We ran optB88-vdW//r²SCAN+rVV10 on the reaction MoOCl3* + H2 → MoHOCl2* + HCl on model SiOCH (amorphous SiO₂, methylated, Si-CH₃: 2.8/nm², OH: 1.4/nm²) after the step MoOCl₄ + O-H* → O-MoOCl₃* + HCl (1.45 nm² periodic slab model) (remark: not checked against measurements; one patch of a glass that a learned potential made; the reference surface relaxed to a lower form; the slab may have a lower form) and found that its activation barrier (from the adsorbed state) is 1.29 eV, its transition-state energy (relative to the separated reactants) is 1.17 eV, its reaction energy (from the separated reactants to the adsorbed products) is 0.68 eV, its reaction energy (from the separated reactants to the separated products) is 0.93 eV and its desorption energy of the gaseous product is 0.25 eV.
We ran RPBE//r²SCAN+rVV10 on the etch step (*Si)2SiCl2 + HCl(g) → (*Si)SiCl3 + *SiH (HCl breaking the Si-Si back bond; once the site has reacted with 1 HCl) on Si(100)-(2×1), with one H on each dimer atom (1.18 nm² cell) (remark: r2SCAN+rVV10 missed its lab check on barriers; a higher saddle may lie on the way; a lower path may exist; other bonds change too) and found that its activation barrier (from the adsorbed state) is 2.21 eV, its transition-state energy (relative to the separated reactants) is 2.21 eV and its reverse barrier (from an intermediate) is 1.50 eV.